1. Pb2STe (space group R-3m), R-3m order with 38% unlike pairs: HSE06 hybrid DFT E_rel (reference: R-3m ordering, 25% unlike pairs) -0.161 meV atom⁻¹
2. PtSSe (space group R3m, #160), R3m order with 50% unlike pairs: PET-OMat-S (machine-learned potential) (remark: doubtful: it includes the strain energy of another functional's geometry) E_rel (reference: R-3m ordering, 25% unlike pairs) -4.725 meV atom⁻¹